Computed values

Crystal & Case & Functional & Remark & Solution energy referenced to bulk Pt [eV] & E_sol vs. isolated Pt atom [eV] \\
\hline
interstitial Pt in amorphous Al₂O₃ & q = +4, EF = Eg/2 above the VBM, average of the lowest-energy sites of all cells & r2SCAN+rVV10 on r2SCAN geometries & not checked against measurements; a learned potential made the glass; charge or spin leaves the guest in some cells; an electronic state is unsure & 9.10 & 2.99 \\